DFT results

Q: What does r²SCAN give for potassium rhodium antimonide (KRhSb) [P4/nmm, tetragonal]?
A: The shear modulus of elasticity is 10 GPa and the E-modulus is 25 GPa.